Calculated properties

crystal	space group	system	method	remark	result
Pt2CuGa	P4/mmm	-	PET-OMat-S (machine-learned potential)	-	average volume per atom 14.4 Å³/atom
KNa$_2$ZnH$_5$	Immm	-	DFT (PBEsol)	without LO-TO splitting	highest optical phonon frequency at Γ 1267 cm-1
Ag3Al	P-6m2	-	DFT-LDA	-	average volume per atom 15.8 Å³/atom
PdF$_4$ (palladium tetrafluoride)	Fdd2	-	HISS	-	calculated lowest direct bandgap 3.977 eV
BeCd$_2$Te$_3$	P3m1	-	DFT (PBEsol)	without LO-TO splitting	highest optical phonon frequency at Γ 471 cm-1
ScNi$_4$Cu	F$\bar{4}$3m	P = 2 GPa	r2SCAN meta-GGA	-	unit-cell parameter a 6.620 Å; density ρ 7.859 g/cm^3; ⟨d$_{NN}$⟩ 2.466 Å; shortest center-to-vertex distance in the Ni coordination polyhedron 2.327 Å; longest Ni–X distance (X = first-shell neighbor) 2.355 Å; volume change -1.112 %
Ru2PtGa4	I4/mmm	-	HSE06 hybrid DFT	without LO-TO splitting	highest optical phonon frequency at Γ 269 cm-1
SrLiAs	P6$_3$/mmc	-	optB88-vdW	-	bulk modulus B$_0$ 41 GPa